First-principles data

At the HSE06@PBE level, a 2D form of monoclinic ordered Cd0.5Zn0.5Cl2 (space group C2/m) (layer count 2) shows an ionization energy of 8.85 eV. According to r2SCAN, the (10-10) surface of wurtzite InSb (space group P63mc) (8.0 Å film) has an ionization energy of 4.80 eV. As measured, InSb (F-43m) has an ionisation energy of 4.8 eV (photoemission threshold). At the PBE+D3(BJ) level, a 2D form of monoclinic WSSe (space group Cm) (1L) (remark: doubtful) shows an ionization energy of 5.73 eV. At the r2SCAN level, the monoclinic ordered Si0.5Ge0.5O2(100) surface (space group P21) (4.3-Å-thick slab) shows an ionization energy of 8.66 eV. At the HSE06 level, the (110) surface of ScInN2 (space group P4/mmm) (6.8 Å film) shows an ionization energy of 4.07 eV. According to PBEsol, the monoclinic ordered Sn0.5Ge0.5S(010) surface (space group Cm) (7.7-Å-thick slab) has an ionization energy of 4.67 eV. According to r2SCAN, the orthorhombic In2BSb3(100) surface (space group Imm2) (6.3-Å-thick slab) has an ionization energy of 4.66 eV. At the HSE06@PBE level, a 2D form of 1T-HfS2 (layer count 3) shows an ionization energy of 6.85 eV.